{"formula": "HfSi4CGe4", "sg": "No. 160", "case": "external pressure of 7.5 GPa", "xc": "AM05", "density of states within about 0.2 eV of the Fermi level [states/eV per atom]": 0.392}
{"formula": "3R-InAgO2", "xc": "PBE", "electron effective mass [m_e]": 0.30}
{"formula": "Ba2SrTi3O9", "sg": "No. 35", "case": "-3.6% (010) biaxial strain", "xc": "AM05", "calculated band gap [eV]": 1.61}
{"formula": "KFe2As2", "sg": "No. 139", "xc": "PBE", "magnetic moment [μB/atom]": 0.34}